With PBEsol on HSE06 geometries, we obtain for Mg replacing In in bixbyite In₂O₃ (space group Ia3̄) (charge 0, spin 1/2, on the In site with 6 O at a mean 2.19 Å, about C2 symmetry, nucleus: In with 6 O at 2.17 to 2.23 Å, 2.23 Å from the atom with the most spin, mean of 2 alike) (remark: a lower, rearranged state exists; the isotropic part lacks core polarization) an isotropic hyperfine coupling constant a_iso for ¹¹⁵In of -60.1 MHz and an axial component of the ¹¹⁵In hyperfine tensor, (A∥ − a_iso)/2 of -1.28 MHz. With PBEsol on HSE06 geometries, we obtain for the F–Li complex (F_O–Li_Zn) in GaInO₄Zn (space group P2/m) (Ga and Zn ordered in rows, charge +2, spin 1, on the O site with 3 In and 1 Zn at a mean 2.12 Å, about C1 symmetry, nucleus: In with 6 O at 2.14 to 2.23 Å, 4.56 Å from the atom with the most spin) (remark: the isotropic part lacks core polarization) an isotropic hyperfine coupling constant a_iso for ¹¹⁵In of -20.9 MHz and an axial component of the ¹¹⁵In hyperfine tensor, (A∥ − a_iso)/2 of 0.35 MHz.